DFT results

Formula; Case; Theory; Remark; Result
antipolar Pbca phase of HfO2 with 9.38% of anion sites occupied by N and 4.69% of O sites left vacant for charge compensation; unstrained Hf32O55N6 supercell; r2SCAN+rVV10; -; "average AIM (Bader) charge of Hf 2.69 e; average AIM (Bader) charge of O -1.37 e; average AIM (Bader) charge of N -1.80 e"
monoclinic (P21/c) HfO2; clamped to the polar phase's (001) plane at +1% biaxial strain, in its own lowest orientation; r2SCAN+rVV10; -; "average AIM (Bader) charge of Hf 2.72 e; average AIM (Bader) charge of O -1.36 e"
Hf0.5Zr0.5O2 in the polar orthorhombic Pca2_1 phase; (101) film, 0% epitaxial strain, one Hf16Zr16O64 SQS supercell; r2SCAN+rVV10; -; "average AIM (Bader) charge of Hf 2.73 e; average AIM (Bader) charge of Zr 2.69 e; average AIM (Bader) charge of O -1.36 e"
monoclinic P21/c Hf0.5Zr0.5O2 with uncompensated V_O on 1.56% of the O sites; film constrained in plane to the (001) net of the polar phase, biaxially strained by 0%, own lowest-energy orientation, alloy modeled by one Hf16Zr16O63 SQS; r2SCAN+rVV10; -; "average AIM (Bader) charge of Hf 2.72 e; average AIM (Bader) charge of Zr 2.60 e; average AIM (Bader) charge of O -1.35 e"
monoclinic HfO2, space group P21/c, anion-doped with nitrogen (3.12% of anion sites) and containing 1.56% compensating oxygen vacancies; unstrained Hf32O61N2 supercell; r2SCAN+rVV10; -; "average AIM (Bader) charge of Hf 2.71 e; average AIM (Bader) charge of N -1.76 e; average AIM (Bader) charge of O -1.36 e"
Hf0.25Zr0.75O2 in the monoclinic P21/c phase; zero stress, one Zr24Hf8O64 special quasirandom structure (SQS); r2SCAN+rVV10; -; "average AIM (Bader) charge of Hf 2.72 e; average AIM (Bader) charge of Zr 2.68 e; average AIM (Bader) charge of O -1.35 e"
o-HfO2 (Pca2₁, polar) with 3.12% of O sites vacant and uncompensated; film orientation: (001), biaxial strain: 0%, cell: Hf32O62; r2SCAN+rVV10; -; "average AIM (Bader) charge of Hf 2.65 e; average AIM (Bader) charge of O -1.37 e"
monoclinic P21/c HfO2 with uncompensated V_O on 1.56% of the O sites; unstrained Hf32O63 supercell; r2SCAN+rVV10; -; "average AIM (Bader) charge of Hf 2.68 e; average AIM (Bader) charge of O -1.36 e"
polar orthorhombic (Pca21) HfO2 with N on 1.56% of the anion sites and F on 1.56% of the anion sites; stress-free, Hf32O62NF cell; r2SCAN+rVV10; -; "average AIM (Bader) charge of Hf 2.73 e; average AIM (Bader) charge of O -1.37 e; average AIM (Bader) charge of N -1.72 e; average AIM (Bader) charge of F -0.82 e"
tetragonal (P42/nmc) Hf0.5Zr0.5O2 with N on 3.12% of the anion sites and compensating vacancies on 1.56% of the O sites; clamped to the polar phase's (001) plane at 0% biaxial strain, in its own lowest orientation, one quasi-random Hf16Zr16O61N2 cell; r2SCAN+rVV10; the tetragonal cell is distorted, and is tetragonal only on average; "average AIM (Bader) charge of Hf 2.72 e; average AIM (Bader) charge of Zr 2.68 e; average AIM (Bader) charge of O -1.36 e; average AIM (Bader) charge of N -1.76 e"
tetragonal (P42/nmc) HfO2 with uncompensated vacancies on 1.56% of the O sites; clamped to the polar phase's (111) plane at 0% biaxial strain, in its own lowest orientation, Hf32O63 cell; r2SCAN+rVV10; -; "average AIM (Bader) charge of Hf 2.70 e; average AIM (Bader) charge of O -1.37 e"
monoclinic (P21/c) Hf0.5Zr0.5O2 with S on 6.25% of the anion sites; zero stress, one Hf16Zr16O60S4 special quasirandom structure (SQS); r2SCAN+rVV10; -; "average AIM (Bader) charge of Hf 2.70 e; average AIM (Bader) charge of Zr 2.64 e; average AIM (Bader) charge of O -1.35 e; average AIM (Bader) charge of S -1.15 e"
monoclinic (P21/c) Hf0.5Zr0.5O2 with N on 3.12% of the anion sites and compensating vacancies on 1.56% of the O sites; stress-free, one quasi-random Hf16Zr16O61N2 cell; r2SCAN+rVV10; -; "average AIM (Bader) charge of Hf 2.70 e; average AIM (Bader) charge of Zr 2.67 e; average AIM (Bader) charge of O -1.35 e; average AIM (Bader) charge of N -1.74 e"
monoclinic P21/c HfO2 with uncompensated V_O on 6.25% of the O sites; unstrained Hf32O60 supercell; r2SCAN+rVV10; -; "average AIM (Bader) charge of Hf 2.56 e; average AIM (Bader) charge of O -1.36 e"
Hf0.75Zr0.25O2 in the monoclinic P21/c phase; zero stress, one Hf24Zr8O64 special quasirandom structure (SQS); r2SCAN+rVV10; -; "average AIM (Bader) charge of Hf 2.72 e; average AIM (Bader) charge of Zr 2.68 e; average AIM (Bader) charge of O -1.36 e"